Formula	System	Method	Remark	Result
the reaction Ru(dmbd)(CO)3* → Ru(CO)3* + dmbd* on Ru(10-11)	dmbd: 2,3-dimethylbutadiene	optB88-vdW//rev-vdW-DF2	this method puts whole depositions too far uphill; a ligand is bound by another atom than usual	reaction energy (each species adsorbed separately) -0.35 eV
the reaction cyclo[CCCH2CHCHCCH2CH]* → cyclo[CCCH2CHCHCCHCH]* + H* on Rh(111)	-	r2SCAN+rVV10//rev-vdW-DF2	not checked against measurements; the slab's lower magnetic state isn't used	reaction energy (each species adsorbed separately) -0.36 eV
MoO$_{2}$F$_{2}$_ads + SiH$_{3}$_ads → MoO$_{2}$F_ads + SiH$_{3}$F_ads over Mo(110)	-	RPBE//rev-vdW-DF2	this method puts whole depositions too far uphill	reaction energy (each species adsorbed separately) -0.47 eV
fluorinated ($\bar{1}$11)-oriented slab of monoclinic ZrO$_{2}$ with 18.0 × 10¹⁴ fluorine atoms per cm²	ligand transfer F* + Si(CH3)4 → CH3* + SiF(CH3)3, which hands CH3 to a top Zr atom (originally bonded to 5 F and 3 O), cell area 1.33 nm²	rev-vdW-DF2//r2SCAN+rVV10	not checked against measurements; other bonds change too; the product has a lower form; the starting site has a lower form; the surface is metastable, as it has a lower form	reaction energy (from the separated reactants to the separated products) 1.33 eV; desorption energy of the gaseous product 0.89 eV
reaction Ir(MeCp)(chd)* + O* → Ir(MeCp)* + cyclo[CH(O)CHCH2CH2CHCH]* on Ir(211)	chd: 1,3-cyclohexadiene	r2SCAN+rVV10//rev-vdW-DF2	this method puts whole depositions too far uphill	reaction energy (each species adsorbed separately) 0.04 eV
amorphous HfO$_{2}$ with 6.7×10¹⁴ OH/cm²	reaction O-[C4H12NSi]* + Hf(NEtMe)4 → O-Hf(NEtMe)3* + [C4H12NSi]NEtMe (Hf(NEtMe)4 = tetrakis(ethylmethylamido)hafnium) at a full inhibitor layer of bis(dimethylamino)dimethylsilane (bound by SiMe2(NMe2)2 + H* → SiC4H12N* + C2H7N; 1.7 per nm²), less one molecule per cell,, supercell area of 1.19 nm²	r2SCAN+rVV10	not checked against measurements; one patch of a glass that a learned potential made	reaction energy (from the separated reactants to the adsorbed products) -0.57 eV; reaction energy (from the separated reactants to the separated products) -0.25 eV
amorphous SiO$_{2}$ with 4.1×10¹⁴ OH/cm²	reaction OH* + imidazole → N2C3H3* + H2O, supercell area of 1.45 nm²	optB88-vdW//r2SCAN+rVV10	not checked against measurements; one patch of a glass that a learned potential made; the reference surface relaxed to a lower form; the slab has a lower form	reaction energy (from the separated reactants to the adsorbed products) 0.40 eV; reaction energy (from the separated reactants to the separated products) 0.68 eV; reaction energy (from the separated reactants to the separated products, with the surface annealed) 0.44 eV; desorption energy of the gaseous product 0.29 eV
the reaction Hf(NH)Br2* → Hf(HBr)NBr* on Hf/N-terminated HfN(100)	-	RPBE//rev-vdW-DF2	this method puts whole depositions too far uphill; the program warned about an electronic state	reaction energy (each species adsorbed separately) 2.71 eV
CHCCHCHCCHO(ads) → CHCCHCHC(ads) + HCO(ads) on W(110)	-	rev-vdW-DF2	not checked against measurements	reaction energy (each species adsorbed separately) -0.42 eV
dissociation of adsorbed CH$_{3}$CH$_{2}$CH$_{2}$ into CH$_{3}$CH$_{2}$CH* and H* on Si-terminated TaSi$_{2}$(10$\bar{1}$2)	-	RPBE//rev-vdW-DF2	not checked against measurements	reaction energy (each species adsorbed separately) 0.41 eV
reaction cyclo[CH2CH2CH2CHCHCH]* → chd* + H* on Si-terminated TiSi(210) (axes b < c < a)	chd: 1,3-cyclohexadiene	RPBE//rev-vdW-DF2	not checked against measurements	reaction energy (each species adsorbed separately) 0.48 eV
clean TiN (100) facet	reaction Ru(EtCp)2 → C14H17Ru* + H* (by C-H scission, on the surface's metal atoms; Ru(EtCp)2 = bis(ethylcyclopentadienyl)ruthenium) at a full inhibitor layer of 1,3-dimethylimidazol-2-ylidene (bound by IMe → C5H7N2* + ½ H2; 3.4 per nm²), less one molecule per cell,, supercell area of 1.78 nm²	optB88-vdW//r2SCAN+rVV10	not checked against measurements; other bonds change too	reaction energy (from the separated reactants to the adsorbed products) 0.02 eV